Formula, Space group, Case, Method, Mean nearest-neighbour (NN) spacing [Å], Film thickness (nucleus to nucleus) [Å], Shortest interatomic distance [Å]
CsAsF4, "C2, No. 5", "(100) surface, 11.4 Å thin film", HSE06, 2.018, 9.948, 1.747
Hf5Ru6Sn, "Immm, No. 71", "(001) surface, 6.8 Å thin film", r²SCAN, 2.716, 4.613, 2.674
Hf3IrAl3Si2, P-62m, "(10-10) surface, 22.7 Å film", r²SCAN, 2.595, 21.43, 2.507
Pb2CdSeTe2, "C2/m, No. 12", "(110) surface, 8.3 Å thin film", HSE06, 2.809, 7.159, 2.676